Simulation summary

Q: What does r2SCAN+rVV10 give for Nb/1T-HfS₂ monolayer with one upper-face S monovacancy (one Nb atom, no substrate) (adsorption site on approach from below) (remark: the spin state depends on the k-mesh)?
A: The atomic moment of niobium by Hirshfeld analysis is 0.10 Bohr magnetons and the net magnetic moment (spin) is 1 Bohr magnetons.